DFT results

## Cmcm LaRh(010) on F-43m BN(100)
r2SCAN+rVV10 results
shortest interatomic distance across the interface: 2.02 Å
potential step due to the interface dipole: -1.53 eV

## Pm-3m YMg(100) on R-3m B6O(10-11), fit 2
r2SCAN+rVV10 results
shortest interatomic distance across the interface: 2.23 Å
potential step due to the interface dipole: -1.86 eV

## P42/mnm TaO2(110) on P-62m CaAgP(10-10)
r2SCAN+rVV10 results
shortest interatomic distance across the interface: 2.19 Å
potential step due to the interface dipole: 1.71 eV

## delafossite PtCoO2 (0001)/cubic SiC2N4 (111) interface
r2SCAN+rVV10 results
shortest interatomic distance across the interface: 2.00 Å
potential step due to the interface dipole: 0.609 eV

## monoclinic SrAl4O7 (100)/tetragonal AgLaOS (001) interface
r2SCAN+rVV10 results
shortest interatomic distance across the interface: 2.22 Å

## orthorhombic Cu3Ge (100)/hexagonal BeO (10-10) interface
r2SCAN+rVV10 results
shortest interatomic distance across the interface: 2.17 Å
potential step due to the interface dipole: 0.792 eV

## rock-salt InTe (110)/β-Ba2TiO4 (10-1) interface
r2SCAN+rVV10 results
shortest interatomic distance across the interface: 2.09 Å
potential step due to the interface dipole: 1.61 eV

## P63/mmc Ti2AlN(10-10) on Fm-3m KCl(100)
r2SCAN+rVV10 results
shortest interatomic distance across the interface: 2.71 Å
potential step due to the interface dipole: 2.34 eV

## CrB-type TaB (010)/cubic RbF (100) interface
r2SCAN+rVV10 results
shortest interatomic distance across the interface: 2.07 Å

## Fm-3m ZrN(100) on Pmc21 AlGaN2(110) [wurtzite (10-10)], fit 2
r2SCAN+rVV10 results
shortest interatomic distance across the interface: 2.29 Å
potential step due to the interface dipole: -1.73 eV

## fcc Ag (100)/double perovskite Ca3WO6 (001) interface
r2SCAN+rVV10 results
shortest interatomic distance across the interface: 2.31 Å
potential step due to the interface dipole: 1.56 eV

## tetragonal W2B (101)/rock-salt NaI (100) interface
r2SCAN+rVV10 results
shortest interatomic distance across the interface: 2.77 Å
potential step due to the interface dipole: 1.38 eV

## fcc Al (111)/monoclinic As2Se3 (010) interface
r2SCAN+rVV10 results
shortest interatomic distance across the interface: 2.54 Å
potential step due to the interface dipole: -0.430 eV

## fcc Cu (111)/orthorhombic CaBr2 (010) interface, fit 2
r2SCAN+rVV10 results
shortest interatomic distance across the interface: 2.60 Å
potential step due to the interface dipole: -0.0167 eV

## Pm-3m TmAu(100) on R-3c ScBO3(10-14), fit 2
r2SCAN+rVV10 results
shortest interatomic distance across the interface: 2.17 Å
potential step due to the interface dipole: 0.745 eV

## hexagonal Mg (10-11)/rhombohedral CaGa2As2 (10-14) interface
r2SCAN+rVV10 results
shortest interatomic distance across the interface: 2.67 Å
potential step due to the interface dipole: 0.316 eV

## cubic HfRu (110)/cubic BAs (110) interface
r2SCAN+rVV10 results
shortest interatomic distance across the interface: 2.26 Å
potential step due to the interface dipole: -0.252 eV

## orthorhombic Hf3AlN (001)/tetragonal InGaP2 (112) [zincblende (110)] interface
r2SCAN+rVV10 results
shortest interatomic distance across the interface: 2.48 Å
potential step due to the interface dipole: -1.01 eV

## bcc Nb (100)/tetragonal SnO2 (110) interface, fit 2
r2SCAN+rVV10 results
shortest interatomic distance across the interface: 2.06 Å
potential step due to the interface dipole: -2.25 eV

## cubic ScS (100)/orthorhombic Bi2SiO5 (110) interface
r2SCAN+rVV10 results
shortest interatomic distance across the interface: 1.87 Å
potential step due to the interface dipole: 0.232 eV

## fcc Ag (111)/SiO2 (001) [I-42d] interface, fit 3
r2SCAN+rVV10 results
shortest interatomic distance across the interface: 2.26 Å
potential step due to the interface dipole: -2.80 eV

## P63/mmc Mg(0001) on P63/mmc Sc2O2S(0001)
r2SCAN+rVV10 results
shortest interatomic distance across the interface: 2.11 Å
potential step due to the interface dipole: 0.728 eV

## tetragonal MgF2 (110)/trigonal SiO2 (10-10) interface, fit 2
r2SCAN+rVV10 results
shortest interatomic distance across the interface: 1.61 Å

## I4/mmm La2O2Te(102) on Fd-3m Ge(100), fit 2
r2SCAN+rVV10 results
shortest interatomic distance across the interface: 1.98 Å
potential step due to the interface dipole: -2.18 eV